Calculated properties

We ran HSE06-D3(BJ)//r2SCAN+rVV10 on the reaction SiH3* + H* → SiH2* + H2(g) (elimination from an adsorbed fragment; the group's H leaves with the other site's H) at neighbouring atoms of two dimers in one row (Ge-SiH3 and Ge-H) on otherwise hydrogen-covered germanium (001)-(2×1) surface (2.56 nm² cell) (remark: not checked against measurements) and found that its activation energy of the reverse reaction starting from the adsorbed products is 1.38 eV.
When the ligand transfer F* + BCl3 → Cl* + BFCl2, which hands Cl to a top Zr atom (originally bonded to 5 F and 3 O) on fluorinated monoclinic ZrO2(-111), with 18.0 F per nm² (1.33 nm² cell) is calculated with RPBE//r2SCAN+rVV10 (remark: r2SCAN+rVV10 missed its lab check on barriers; a higher saddle may lie on the way; the starting site has a lower form; the surface is metastable, as it has a lower form), the Ea,rev (from the adsorbed products) is 0.04 eV.
We ran HISS on a Ge dangling bond (backed by three O) near the interface of nitrided GeO2 on Ge(001) (5.1 Å into the amorphous GeO2 from interface 1, total charge 0, reaction: Ge• + H2O → Ge-OH + H) (remark: one path at one site in one model; the released atom ends up bonded, not free; an end point may not be fully relaxed; more than one step, with one saddle converged; the path dips below its end; not checked against measurements) and found that its reverse barrier is 1.74 eV.
We ran HSE06-D3(BJ)//r2SCAN+rVV10 with a CCSD(T) cluster correction on the etch step (*O)SiF3 + SF4(g) → *OSF3 + SiF4(g) (SF4 breaking the last Si-O back bond; once the site has reacted with 2 HF) on amorphous SiO2 with 4.1 OH per nm² (at the Si that starts bonded to F at 1.56, F at 1.57, F at 1.57 and O at 1.60 Å, whose 1.60 Å bond breaks, 1.45 nm² cell) (remark: r2SCAN+rVV10 missed its lab check on barriers; one patch of a glass that a learned potential made; one site of one small amorphous model; the surface is metastable, as it has a lower form) and found that its reverse barrier height measured from the adsorbed product state is 0.26 eV.
We ran r2SCAN+rVV10 on an O vacancy near the interface of amorphous SiO2 on monolayer MoS2 (4.5 Å into the amorphous SiO2 from interface 1, total charge 0, reaction: Si-Si + a free H atom → Si• + H-Si, or a bridge of H) (remark: one path at one site in one model; may include a change elsewhere in the stack; a doubtful saddle; no saddle lies above both ends; not checked against measurements) and found that its reverse barrier is 0.79 eV.
We ran HISS on Si dangling bond with two Si and one O back bonds near the Si(001)/HfO2 interface (0.6 Å into the Si from interface 2, the lower (001) face of Si against HfO2, total charge 0, reaction: among the atoms of Si-F + H2O, a step that breaks Si-F, Hf-O, O-Hf, Hf-O and O-H and forms Si-O, O-Hf, O-H, Hf-F and Hf-O) (remark: one path at one site in one model; a more direct path may be much lower; an end point may not be fully relaxed; more than one step, with one saddle converged; the path dips below its end; the products have a lower arrangement; not checked against measurements) and found that its reverse barrier is 0.59 eV.
We ran HSE06-D3(BJ)//r2SCAN+rVV10 on the etch step (*N)SiF3 + HF(g) + HF(g) → *NH + HF(g) + SiF4(g) (HF breaking the last Si-N back bond, with a second HF as the proton's relay; once the site has reacted with 2 HF; the site also has a dative bond) on β-Si3N4(0001) with 6.0 NH2 and 6.0 NH per nm² (1.50 nm² cell) (remark: r2SCAN+rVV10 missed its lab check on barriers; a higher saddle may lie on the way; a lower path may exist; the reference surface relaxed to a lower form; the saddle covers only a later part of the step; the saddle covers only part of the step) and found that its Ea,rev (from the adsorbed products) is 2.47 eV.
We ran DFT-HSE06 on an N vacancy near the interface of HfO2 on GaN(0001) (0.9 Å into the GaN from interface 2, the N face, (000-1), of GaN against HfO2, total charge +2, reaction: H in the N vacancy → the vacancy + H on a nearby anion) (remark: one path at one site in one model; the products have a lower arrangement; not checked against measurements) and found that its reverse barrier is 1.17 eV and its reaction energy, ΔE is 0.88 eV.
When an O vacancy near the interface of Al-doped HfO2/SiO2 on Si(001) (2.3 Å into the amorphous SiO2 from interface 2, the first interface of SiO2 with HfO2, total charge 0, reaction: Si-Si + H2 → Si-H + H-Si) is calculated with HISS (remark: one path at one site in one model; an end point may not be fully relaxed; not checked against measurements), the reverse barrier is 3.06 eV.
When the ligand transfer O* + BBr3 → O-BBr2* + Br*, which hands Br to a top Hf atom (originally bonded to 6 O) on adsorbate-free m-HfO2(-111) (1.31 nm² cell) is calculated with r2SCAN+rVV10 (remark: not checked against measurements; a higher saddle may lie on the way; the saddle covers only part of the step), the reverse barrier is 0.26 eV.
When a C3≡Si• dangling bond near the SiO2/4H-SiC(11-20) interface (0.8 Å into the 4H-SiC from interface 2, total charge -1, reaction: Si-H → H in one of that atom's back bonds) is calculated with DFT-r2SCAN (remark: one path at one site in one model; the same calculation in HSE06 missed its lab check), the reverse barrier is 0.17 eV.
We ran LC-ωPBE on a Ge dangling bond (backed by two Si and one Ge) near the interface of SiO2 on relaxed Si0.75Ge0.25(001) (0.9 Å into the Si0.75Ge0.25 from interface 1, total charge 0, reaction: Ge• + NH3 → Ge-NH2 + H) (remark: one path at one site in one model; the bonds that change differ from those named; the released atom ends up bonded, not free; not checked against measurements) and found that its reverse barrier is 0.14 eV.
We ran RPBE//r2SCAN+rVV10 on the reaction NH3(g) + CH3* → NH2* + CH4(g) (exchange with a surface group; the molecule's H atom bonds to the surface group's C atom, and the rest of the molecule stays on the surface) at a surface Ga atom on otherwise clean (10-10)-oriented Al0.25Ga0.75N surface (a neighbouring N bears H, 1.29 nm² cell) (remark: not checked against measurements; a higher saddle may lie on the way; one random arrangement of the alloy; the barrier may be largely the molecule's release from another site; the saddle covers only a later part of the step; the saddle covers only part of the step) and found that its activation energy of the reverse reaction starting from the adsorbed products is 0.74 eV.
When an ordinary O atom close to the interface between amorphous SiO2 and the underlying β-Ga2O3(-201) (1.4 Å into the amorphous SiO2 from interface 1, total charge +1, reaction: among the atoms of O-H, a step that breaks Ga-O and O-H and forms O-H) is calculated with HISS (remark: one path at one site in one model; a more direct path may be much lower; the products have a lower arrangement; not checked against measurements), the reverse barrier is 0.21 eV.
We ran HSE06-D3(BJ)//r2SCAN+rVV10 on the etch step CH3F(g) → CH3 (on 1 O) + F (on 1 Ti), with the surface's Ti-O parted (CH3F breaking its C-F bond) on bare anatase TiO2(001) (1.28 nm² cell) (remark: not checked against measurements; a higher saddle may lie on the way; the saddle covers only a later part of the step; the saddle covers only part of the step; the surface is metastable, as it has a lower form) and found that its reverse barrier is 3.29 eV.
When vacant O site near the boundary between non-crystalline Al2O3 and non-crystalline SiO2 (0.9 Å into the amorphous SiO2 from interface 1, total charge 0, reaction: Si-Si + H2O → Si-OH + H-Si) is calculated with RPBE (remark: one path at one site in one model; an end point may not be fully relaxed; more than one step, with one saddle converged; the path dips below its end; the products have a lower arrangement; not checked against measurements), the reverse barrier is 0.98 eV.
When the ligand transfer O* + TiF4 → O-TiF3* + F*, which hands F to a top Zn atom (originally bonded to 3 O) on bare (10-10) face of hexagonal wurtzite ZnO (1.34 nm² cell) is calculated with r2SCAN+rVV10 (remark: not checked against measurements; a higher saddle may lie on the way; includes a rearrangement of the surface; the ligand ends on another atom; the saddle may be that of another motion), the reverse barrier is 0.85 eV.
When an O vacancy near the interface between amorphous Al2O3 and monolayer MoS2, Al2O3 on top (1.5 Å into the amorphous Al2O3 from interface 1, total charge +2, reaction: H in the O vacancy + H on a nearby anion → the vacancy + H2) is calculated with HSE06+D3(BJ) (remark: one path at one site in one model; may include a change elsewhere in the stack; the products have a lower arrangement; not checked against measurements), the reverse barrier is 0.69 eV and the reaction energy, ΔE is 0.83 eV.
We ran RPBE//r2SCAN+rVV10 on the reaction AsH3(g) → AsH2* + H* (dissociative adsorption) at the two atoms of one dimer (bare As and bare As) on bare AlAs(001)-c(4×4)β (the dimer is the middle one of its block, 1.28 nm² cell) (remark: r2SCAN+rVV10 missed its lab check on barriers; other bonds change too) and found that its reverse barrier is 0.38 eV.
We ran rev-vdW-DF2//r2SCAN+rVV10 on the etch step *InBr + Br2(g) → *InBr-Br + Br (on 1 P), where Br is shared with In (Br2 splitting its Br-Br bond; once the site has reacted with 1 Br2) on InP(110) at zero adsorbate coverage (1.47 nm² cell) (remark: not checked against measurements; a higher saddle may lie on the way; a lower path may exist; the saddle covers only a later part of the step; the saddle covers only part of the step) and found that its reverse barrier is 0.07 eV.
We ran r2SCAN+rVV10 on the etch step *RuO3 + *Cl → RuO3Cl(g) (the Ru is an adatom, and takes Cl from the terrace) on Ru(10-10) with 1.1 Cl/nm² on the terrace (0.92 nm² cell) (remark: not checked against measurements; its electronic state is in doubt; r2SCAN+rVV10's magnetism here may be an artefact; the saddle may be that of another motion) and found that its Ea,rev (from the adsorbed products) is 0.45 eV.
When the reaction NH2* + H2S → SH* + NH3 (surface group's replacement) on GaN(10-10) with full NH2 coverage of the surface Ga sites and full H coverage of the surface N sites (one per site) (0.99 nm² cell) is calculated with HSE06-D3(BJ)//r2SCAN+rVV10 (remark: not checked against measurements; a higher saddle may lie on the way; the saddle covers only a later part of the step; the saddle covers only part of the step), the activation energy of the reverse reaction starting from the adsorbed products is 1.32 eV.
We ran RPBE//r2SCAN+rVV10 on the reaction OH* + CF3COOH → O2CCF3* + H2O (surface group's replacement) on hydroxylated MgO(111) whose bridging OH density is 13.1 nm⁻² (0.91 nm² cell) (remark: not checked against measurements; a barrierless path may exist; a higher saddle may lie on the way; a lower path may exist; the saddle covers only a later part of the step; the saddle covers only part of the step; the saddle may be that of another motion) and found that its reverse activation barrier, largest minimum-to-saddle rise is 0.52 eV.
We ran ωB97M-V//r2SCAN+rVV10 on the reaction O-In(NMe2)2* + H2O → O-In(NMe2)(OH)* + HNMe2 (co-reactant's ligand exchange; following O-H* + In(NMe2)3 → O-In(NMe2)2* + HNMe2; the grafted In is bonded to one O and two OH of the surface) on hydroxylated β-Ga2O3 substrate, (010) face, OH site density 5.8 nm^-2 (terminal) and 5.8 nm^-2 (bridging) (1.37 nm² cell) (remark: r2SCAN+rVV10 missed its lab check on barriers; a barrierless path may exist; a higher saddle may lie on the way; the saddle covers only a later part of the step; the saddle covers only part of the step) and found that its activation energy of the reverse reaction starting from the adsorbed products is 0.00 eV.
We ran RPBE on an unsaturated Ge bond with Ge_2Si back-bonds near the SiO2/Si0.25Ge0.75(001) interface, Si0.25Ge0.75 being strain-free (0.5 Å into the Si0.25Ge0.75 from interface 2, total charge 0, reaction: Ge-H + H2O → Ge-OH + H2) (remark: one path at one site in one model; the products have a lower arrangement; not checked against measurements) and found that its reverse barrier is 0.98 eV and its reaction energy, ΔE is 1.00 eV.
We ran r2SCAN+rVV10 on a near-interface oxygen vacancy in the a-Al2O3/SnO(001) stack (2.7 Å into the amorphous Al2O3 from interface 1, total charge 0, reaction: the O vacancy + H2 → 2 H on its cations) (remark: one path at one site in one model; the products have a lower arrangement; not checked against measurements) and found that its reverse barrier is 1.52 eV and its reaction energy, ΔE is -1.03 eV.
We ran LC-ωPBE on an In dangling bond (backed by two As and two O) near the Al2O3/In-terminated InAs(001) interface (1.0 Å into the InAs from interface 1, the upper cation-terminated (001) face of InAs against Al2O3, total charge 0, reaction: In• + H2O → In-OH + H) (remark: one path at one site in one model; the released atom ends up bonded, not free; the end is hardly a minimum; the climb out of an intermediate well exceeds this barrier; more than one step, with one saddle converged; not checked against measurements) and found that its reverse barrier is 0.07 eV.
When the reaction BH3(g) + H* → BH2* + H2(g) (exchange with a surface group; the two bonds swap partners) at a surface Si atom on hydrogen-covered silicon (001)-2×1 surface with its in-plane lattice parameter changed by +3.0% (2.51 nm² cell) is calculated with rev-vdW-DF2//r2SCAN+rVV10 (remark: not checked against measurements; a higher saddle may lie on the way; the saddle covers only a later part of the step; the saddle covers only part of the step), the activation energy of the reverse reaction starting from the adsorbed products is 0.08 eV.
When the etch step (*NH)2(*O)Si(OH) + HF(g) + NH3(g) → (*NH)2(*O)SiF + H2O(g) + NH3(g) (HF replacing OH, with NH3 as the proton's relay) on amorphous Si2N2O with surface concentrations [NH2] = 1.7 nm⁻², [OH] = 3.4 nm⁻² and [NH] = 3.4 nm⁻² (at the Si that starts bonded to O at 1.62, O at 1.66, N at 1.70 and N at 1.73 Å, whose 1.62 Å bond breaks, 1.18 nm² cell) is calculated with rev-vdW-DF2//r2SCAN+rVV10 (remark: r2SCAN+rVV10 missed its lab check on barriers; a higher saddle may lie on the way; its edge-sharing tetrahedra may be unusually reactive; one patch of a glass that a learned potential made; one site of one small amorphous model; the saddle covers only a later part of the step; the saddle covers only part of the step; the surface is metastable, as it has a lower form), the reverse barrier height measured from the adsorbed product state is 0.62 eV.